Formula & Symmetry & Case & Functional & Remark & Result \\
\hline
amorphous indium gallium zinc oxide with an atomic ratio of In:Ga:Zn = 1:2:1 & - & Zn atom (bonded to 5 O at 1.96 to 2.33 Å), quenched structure 6, no defects & LAK on r2SCAN geometries & such values missed their lab check; a learned potential made the glass & quadrupole coupling C_Q of ⁶⁷Zn 9.9 MHz \\
pristine Mo(110) & - & surface Mo atom (bonded to 10 Mo, and to Cl and Si of the adsorbate; 0.1 Å above the adsorbate-free surface's top heavy atom; one of 2 alike) beside intact adsorbed SiCl2, coverage = 0.89/nm2 & RPBE ΔSCF on r2SCAN+rVV10 geometries & its lab check passed, but had no case like this; at best metastable, as a reacted form is lower & core-level Mo 3d5/2 binding energy (from the Fermi level, calibrated to one measured line) 227.73 eV; core-level Mo 3d5/2 binding-energy shift (relative to the substrate's own line) -0.17 eV \\
aqueous oxidation of the Si-B bond of SiH2(OH)-BH3⁻ (a cluster model of boron-doped silicon) by H2SO5 & - & 3 extra waters included explicitly, relative to the preassociated etchant at 1 M, multistep oxidation path & PBE0-D3(BJ)/SMD//B3LYP-D4 & this method missed its lab check; in ωB97M-V/SMD it lies below a neighboring minimum, so is no barrier from that side & Gibbs energy of the third transition state relative to the separated reactants (H transfer, 25 °C) -4.1 kJ/mol \\
perovskite SrHfO3 with 2 Nd substituting for Sr and 1 Sr vacancy per 8 formula units & - & lowest in energy of the configurations tested, no applied stress, space group Pm & r2SCAN+rVV10 & not checked against measurements & largest displacement of O from its ideal site 0.55 Å \\
polar orthorhombic (Pca21) Hf0.5Zr0.5O2 with Sr on 3.12% of the cation sites and Ta on 6.25% of the cation sites & - & stress-free, one quasi-random Zr15Hf14Ta2SrO64 cell, uniform polarization reversal through the tetragonal structure & GGA-PBEsol & not checked against measurements & switching barrier 50.3 meV per formula unit; energy of the reversed state relative to the start, with the dopants left in place -5.6 meV per formula unit; spontaneous polarization (half the charge switched along c) 54.3 μC/cm² \\
F/Rh(100) with 3.5 F atoms nm⁻² adsorbed on the originally clean surface & - & reaction 1/2 F2(g) → F(surface), surface area of 1.15 nm² per cell & RPBE//r2SCAN+rVV10 & r2SCAN+rVV10 missed its lab check & mean reaction energy (from zero up to this coverage) -2.46 eV; mean reaction energy (from 0.9 per nm² up to this coverage) -2.45 eV \\
amorphous Ga-Zn oxide (Ga:Zn = 1:5) & - & Zn atom (with a share of the trapped electrons; neighbours O at 2.05, 2.06 and 2.14 Å; nearest metal Zn at 2.42 Å; 3.67 Å from the defect) at interstitial H (charge -1; as a hydroxyl; nearest metals Zn at 2.3 Å, Zn at 2.3 Å, Zn at 2.4 Å, Zn at 2.6 Å and Zn at 2.9 Å) & r²SCAN & a learned potential made the glass; it may ionize in a larger cell; metals trap two of the electrons, and in HSE06 such forms are almost never as stable as charge +1; includes a lasting rearrangement of the glass & gain of s electrons in the atom's sphere (relative to the same atom without the defect) 0.09 \\
carbon & Fd-3m, No. 227 & complex formed by boron at a substitutional site and tin at a substitutional site, charge 0, spin 1/2, about C3v symmetry, nucleus: C with 4 C at 1.52 to 1.55 Å, 5.47 Å from the atom with the most spin, mean of 3 alike & DD-PBE0 on HSE06 geometries & - & isotropic ¹³C hyperfine coupling a 4.02 MHz; axial ¹³C hyperfine coupling b (A∥ = a + 2b) 0.84 MHz; net spin on the atom (in its Voronoi cell) 0.005 electrons \\
OH-terminated α-cristobalite SiO2(101) with 4.9 single Si-OH groups per nm² & - & loss peak (mostly the Si-O stretch of O bonded to Hf and Si) in the infrared difference spectrum (after less before, reacting groups only, field normal to the surface, 20 cm-1 line width) of the step O-HfCl3* + H → O-HfCl2* + HCl (earlier: HfCl4 binds at O-H and loses Cl as HCl), in-plane cell area of 1.6 nm² & r2SCAN+rVV10 & not checked against measurements; the product may have lower forms & infrared intensity lost (per cell, as that of one line of the same height) 240 km/mol \\
gas-phase dissociative electron attachment e⁻ + YH(tBu)2 → YH(tBu)⁻ (rearranged) + tBu & - & - & ωB97M-V//ωB97X-D3(BJ) & not checked against measurements & thermochemical threshold energy at 0 K 1.76 eV \\
bare Ru(0001) surface & - & band of the Ru-C stretch of C bonded to Ni, O and Ru (mixed with the motion of the slab's own bonds; skeletal bend at Ni bonded to three C and three Ru; 2 modes per cell) at the reacting site after the step Ni(CO)4 → Ni(CO)3* + CO*, in-plane cell area of 1.0 nm² & r2SCAN+rVV10 & such values missed their lab check in r2SCAN+rVV10; the product may have lower forms & harmonic wavenumber (intensity-weighted mean) 448 cm-1 \\
tetragonal polymorph of HfO2 (P42/nmc) with 3.12% of its cation sites taken by Sr and 6.25% by Ta & - & stress-free, Hf29Ta2SrO64 SQS supercell, one configuration & r2SCAN+rVV10 & the tetragonal cell is distorted, and is tetragonal only on average & effective coordination number of Ta 5.7; mean bond length of Ta 1.980 Å; effective coordination number of Hf 6.8; mean bond length of Hf 2.139 Å; effective coordination number of Sr 7.9; mean bond length of Sr 2.430 Å \\
α-alumina & - & sulfur incorporated on the oxygen sublattice, charge +1, spin 1/2, about C2 symmetry, nucleus: Al with 5 O at 1.77 to 2.06 Å and 1 S at 2.13 Å, 2.13 Å from the atom with the most spin, mean of 2 alike & r2SCAN on HSE06 geometries & this charge is never the stable one; the isotropic part lacks core polarization & isotropic ²⁷Al hyperfine coupling a -15.0 MHz; axial ²⁷Al hyperfine coupling b (A∥ = a + 2b) 0.04 MHz \\
substitutional defect Si_S in an unsupported 1T-PtS2 sheet one monolayer thick & - & - & dielectric-dependent range-separated hybrid r2SCAN & - & most stable charge with Fermi level in mid gap 0.00 e; highest stable charge 1 e; lowest stable charge -1 e \\
HfN & Fm-3m & dissolved In, rich limits set by the pure elements or spontaneous vacancies, ignoring other compounds & RPBE on r2SCAN geometries & not checked against measurements & equilibrium activation energy of diffusion as an interstitial, from its most stable site (Hf-rich) 10.86 eV; equilibrium activation energy of diffusion as an interstitial, from its most stable site (N-rich) 11.62 eV \\
reaction SiH2I2* → SiHI2* + H* on Si-terminated C54-TiSi2(111) precovered with 3.9 (Cp) per nm² & - & in-plane cell area 1.82 nm² & optB88-vdW//rev-vdW-DF2 & the same calculation in rev-vdW-DF2 missed its lab check on clean surfaces' barriers; the layer has a lower arrangement that the search missed; the layer rearranges into a higher form than its reference, and a lower one may exist; any barrier to entering the layer is left out; only an estimate, as no saddle converged & energy of the transition state relative to the gas-phase reactant 0.73 eV \\
amorphous Ga-Zn oxide (Ga:Zn = 5:1) & - & Ga atom (bonded to 4 O at 1.84 to 1.89 Å), defect-free, quenched sample 6 & LAK on r2SCAN geometries & such values missed their lab check; a learned potential made the glass & quadrupole coupling C_Q of ⁷¹Ga 16.2 MHz \\
CH3CH(CH2)CH3 detachment on Al/Ru-terminated RuAl(110) (Al(CH3CH(CH2)CH3)(acac) → Al(acac) + CH3CH(CH2)CH3, all species adsorbed) & - & acac: acetylacetonate & RPBE//rev-vdW-DF2 & this method puts whole depositions too far uphill & reaction energy (each species adsorbed separately) -0.69 eV \\
molybdenum mononitride & Pnma, No. 62 & helium diffusing interstitially, rate-limiting transition state for 3D diffusion, He with 2 N and 2 Mo neighbors & r²SCAN & - & vibrational energy ħω of He in the fixed host (lower of two modes across the path) 124 meV; vibrational energy ħω of He in the fixed host (higher of two modes across the path) 142 meV \\
amorphous In-Ga-Zn oxide (In:Ga:Zn = 5:1:6) & - & Zn atom (bonded to 4 O; 3.60 Å from the defect) at interstitial H (charge +1; as a hydroxyl; nearest metals In at 2.4 Å, Zn at 2.5 Å, In at 2.6 Å, In at 2.7 Å and In at 3.0 Å) & r²SCAN & such values missed their lab check; a learned potential made the glass & quadrupole coupling C_Q of ⁶⁷Zn -22.5 MHz; field-gradient asymmetry η 0.55 \\
two H sitting in one O vacancy of amorphous Ga2O3 & - & averaged over sites & r2SCAN + transition-state theory & a learned potential made the glass; not checked against measurements & log10 of the lowest-barrier hop's rate per second (charge 0, from two H on metals to one H on metal and a hydroxyl, at 100 °C) -3.1; log10 of the lowest-barrier hop's rate per second (charge 0, from two H on metals to one H on metal and a hydroxyl, at 250 °C) 1.6 \\
an O vacancy near the interface of Al2O3 on Al0.25Ga0.75N(0001) & - & 2.7 Å into the amorphous Al2O3 from interface 1, the Ga face, (0001), of Al0.25Ga0.75N against Al2O3, total charge 0, reaction: the O vacancy + H2 → 2 H on its cations & r²SCAN & one path at one site in one model; only H's modes are counted; not checked against measurements & zero-point correction to the forward barrier (with hydrogen) -0.104 eV; zero-point correction to the forward barrier (with deuterium) -0.074 eV; zero-point correction to the reverse barrier (with hydrogen) -0.073 eV; zero-point correction to the reverse barrier (with deuterium) -0.051 eV; zero-point correction to the reaction energy (with hydrogen) -0.032 eV; zero-point correction to the reaction energy (with deuterium) -0.022 eV \\
otherwise H-covered 3C-SiC(001)-2×1 & - & reaction GeH4(g) → GeH3* + H* (dissociative adsorption) at the two atoms of one dimer (bare Si and bare Si), 1.52 nm² cell & transition-state theory on RPBE//r2SCAN+rVV10 & r2SCAN+rVV10 missed its lab check on barriers & log10 of the rate of crossing the barrier in s⁻¹ (from the gas at 1 Torr, per free site, 1100 °C) 1.7; log10 of the rate of crossing the barrier in s⁻¹ (from the gas at 1 Torr, per free site, 1350 °C) 2.0; log10 of the rate of crossing the barrier in s⁻¹ (from the gas at 1 Torr, per free site, 1600 °C) 2.2 \\
ferroelectric Pca2_1 Hf0.5Zr0.5O2(001) film sandwiched between N-terminated TiN(111) electrodes under short-circuit conditions & - & 8 cation planes thick, ordered alloy, rock-salt TiN strained to fit the film, abrupt single-domain model, polarization counted from cubic fluorite, with 1/2 O added for each outermost cation at its top interface, polarized toward the top interface, planes counted from the interface that the polarization points away from & r2SCAN+rVV10 & not checked against measurements; an electrode reconstructed & mean cation Bader charge in cation plane 7 2.67 e; mean cation Bader charge in cation plane 8 2.63 e \\